formula; symmetry; theory; result
Sr2TmReO6; Fm-3m, #225; DFT (r2SCAN); "⟨V_Bader⟩(Sr) 17.3 Å^3; ⟨V_Bader⟩(Tm) 11.3 Å^3; ⟨V_Bader⟩(Re) 9.9 Å^3; ⟨V_Bader⟩(O) 13.7 Å^3"
LaRh6Si4; P-6m2; DFT (r2SCAN); "⟨V_Bader⟩(La) 18.9 Å^3; ⟨V_Bader⟩(Rh) 16.5 Å^3; ⟨V_Bader⟩(Si) 11.1 Å^3"
La6CoNiSn2; I4/mmm; DFT (r2SCAN); "⟨V_Bader⟩(La) 26.4 Å^3; ⟨V_Bader⟩(Co) 19.9 Å^3; ⟨V_Bader⟩(Ni) 21.2 Å^3; ⟨V_Bader⟩(Sn) 52.4 Å^3"
C15H17BrN2O4; P21, #4; r2SCAN+rVV10; "⟨V_Bader⟩(C) 8.8 Å^3; ⟨V_Bader⟩(H) 6.2 Å^3; ⟨V_Bader⟩(O) 16.8 Å^3; ⟨V_Bader⟩(N) 12.1 Å^3; ⟨V_Bader⟩(Br) 38.0 Å^3"
LiTlMgF6; P42nm, #102; DFT (r2SCAN); "⟨V_Bader⟩(Li) 3.1 Å^3; ⟨V_Bader⟩(Tl) 14.8 Å^3; ⟨V_Bader⟩(Mg) 4.5 Å^3; ⟨V_Bader⟩(F) 14.6 Å^3"
NbPt2Be; P4/mmm, #123; DFT (r2SCAN); "⟨V_Bader⟩(Nb) 13.1 Å^3; ⟨V_Bader⟩(Pt) 19.9 Å^3; ⟨V_Bader⟩(Be) 1.9 Å^3"
BaNiS2; P4/nmm; DFT (r2SCAN); "⟨V_Bader⟩(Ba) 25.6 Å^3; ⟨V_Bader⟩(Ni) 11.4 Å^3; ⟨V_Bader⟩(S) 26.3 Å^3"
TiNb3V8; P3m1, #156; DFT (r2SCAN); "⟨V_Bader⟩(Ti) 11.3 Å^3; ⟨V_Bader⟩(Nb) 17.6 Å^3; ⟨V_Bader⟩(V) 14.4 Å^3"
TiFeRhGa; F-43m, #216; DFT (r2SCAN); "⟨V_Bader⟩(Ti) 9.1 Å^3; ⟨V_Bader⟩(Fe) 13.1 Å^3; ⟨V_Bader⟩(Rh) 18.0 Å^3; ⟨V_Bader⟩(Ga) 12.3 Å^3"
Ba2AgGa4Al3; P-4m2, #115; DFT (r2SCAN); "⟨V_Bader⟩(Ba) 26.3 Å^3; ⟨V_Bader⟩(Ag) 23.5 Å^3; ⟨V_Bader⟩(Ga) 25.9 Å^3; ⟨V_Bader⟩(Al) 16.3 Å^3"
Rb3BAsP; Cc, #9; r2SCAN+rVV10; "⟨V_Bader⟩(Rb) 30.1 Å^3; ⟨V_Bader⟩(B) 17.4 Å^3; ⟨V_Bader⟩(As) 45.9 Å^3; ⟨V_Bader⟩(P) 41.1 Å^3"
Mn2Fe21B6; Fm-3m, #225; DFT (r2SCAN); "⟨V_Bader⟩(Mn) 11.9 Å^3; ⟨V_Bader⟩(Fe) 10.9 Å^3; ⟨V_Bader⟩(B) 8.7 Å^3"
HfMn6Co6; Immm, #71; DFT (r2SCAN); "⟨V_Bader⟩(Hf) 15.0 Å^3; ⟨V_Bader⟩(Mn) 12.9 Å^3; ⟨V_Bader⟩(Co) 13.2 Å^3"
Sc3Au2Ga4; C2/m, #12; DFT (r2SCAN); "⟨V_Bader⟩(Sc) 11.6 Å^3; ⟨V_Bader⟩(Au) 26.9 Å^3; ⟨V_Bader⟩(Ga) 18.8 Å^3"
MgNiSi2O6; Pbca; r2SCAN+U; "⟨V_Bader⟩(Mg) 4.5 Å^3; ⟨V_Bader⟩(Ni) 9.7 Å^3; ⟨V_Bader⟩(Si) 2.8 Å^3; ⟨V_Bader⟩(O) 14.0 Å^3"
La6Co2Ag; Immm, #71; DFT (r2SCAN); "⟨V_Bader⟩(La) 29.0 Å^3; ⟨V_Bader⟩(Co) 22.6 Å^3; ⟨V_Bader⟩(Ag) 36.6 Å^3"